When ordered Al$_{0.5}$Ga$_{0.5}$N (space group P3m1) is calculated with PBEsol+D3, the calculated widest gap near the Fermi level is 2.827 eV and the calculated gap between filled and empty levels is 2.827 eV.
We ran r²SCAN on neutral $\mathrm{Mo_{Te}}$ (site 1 of 4) in Mo$_{3}$TiTe$_{8}$ (space group Cm) (24 atoms/cell) and found that its density of states within about 0.4 eV of the Fermi level is 0.294 states/eV per atom.
We ran MVS on Co$_{5}$Rh$_{2}$ (space group R$\bar{3}$m) and found that its density of states within about 0.4 eV of the Fermi level is 0.985 states/eV per atom, its spin polarisation near the Fermi level is -66.42 % and its largest spin moment on one atom is 1.982 μB.
When a two-dimensional (2D) nanosheet of PtTiSe$_{4}$ is calculated with vdW-DF-cx, the calculated widest gap near the Fermi level is 0.619 eV and the calculated gap between filled and empty levels is 0.619 eV.
We ran WC on a (001) film of CaLaSi2 (about 13 Å thick (on the ordered crystal's own axes), with Sn for the outermost Si) and found that its density of states within about 0.2 eV of the Fermi level is 0.499 states/eV per atom.
We ran HSE on Sc6PtS2 (space group P-62m) and found that its density of states within about 0.4 eV of the Fermi level is 0.709 states/eV per atom, its elastic constant C11 is 33.14 GPa, its elastic constant C12 is 177.2 GPa, its elastic constant C13 is 63.88 GPa, its elastic constant C33 is 124.4 GPa and its elastic constant C44 is 65.34 GPa.
When Au$_{2}$MgSrGe$_{2}$ (space group P$\bar{3}$m1) is calculated with GGA-PBEsol, the density of states within about 0.2 eV of the Fermi level is 0.348 states/eV per atom, the shear modulus (Hill average) is 35.62 GPa, the Young's modulus (Hill average) is 91.76 GPa, the elastic constant C11 is 160.4 GPa, the elastic constant C12 is 66.43 GPa and the elastic constant C13 is 38.08 GPa.
We ran HSE on $\mathrm{O_{N}}$ (3-fold site) in h-ditungsten trinitride (substituted fraction x = 1/24) (remark: doubtful: it includes the strain energy of another functional's geometry) and found that its substitution energy is -3.34 eV.